DFT results

According to PET-OMat-S (machine-learned potential), Ru5Rh [R32] has an atomic volume of 13.8 A^3/atom.

At the SG4 level, a neutral germanium-on-silicon antisite defect (3-fold site) in Si₈C₇Ge [F4̄3m] (64-atom supercell, referenced to the pure elements) shows an E_form of 1.18 eV.